First-principles data

r²SCAN gives tetragonal GaTiSbO$_{6}$ (space group P4$_{2}$nm) an average on-site force constant of Ga of 248 N/m, an average on-site force constant of Ti of 313 N/m, an average on-site force constant of Sb of 568 N/m and an average on-site force constant of O of 240 N/m. r²SCAN predicts that tetragonal Ag$_{2}$SeO$_{4}$ (space group I$\bar{4}$2m) has an average on-site force constant of Ag of 59 N/m, an average on-site force constant of Se of 859 N/m and an average on-site force constant of O of 232 N/m. r²SCAN predicts that Nd4Si3S12 (space group R3c) has an average on-site force constant of Nd of 114 N/m, an average on-site force constant of Si of 304 N/m and an average on-site force constant of S of 144 N/m. r2SCAN+U gives rhombohedral CoPdF$_{6}$ (space group R$\bar{3}$) an average on-site force constant of Co of 206 N/m, an average on-site force constant of Pd of 719 N/m and an average on-site force constant of F of 145 N/m. r²SCAN predicts that Cu has an average on-site force constant of Cu of 120 N/m. r2SCAN+U gives garnet-type Mn$_{3}$Fe$_{2}$Ge$_{3}$O$_{12}$ an average on-site force constant of Mn of 88 N/m, an average on-site force constant of Fe of 261 N/m, an average on-site force constant of Ge of 566 N/m and an average on-site force constant of O of 232 N/m. r²SCAN predicts that hexagonal TaMn$_{2}$ (space group P6$_{3}$/mmc) has an average on-site force constant of Ta of 173 N/m and an average on-site force constant of Mn of 174 N/m. r²SCAN predicts that cubic Tl$_{2}$B$_{12}$H$_{12}$ (space group Fm$\bar{3}$) has an average on-site force constant of Tl of 18 N/m, an average on-site force constant of B of 439 N/m and an average on-site force constant of H of 147 N/m.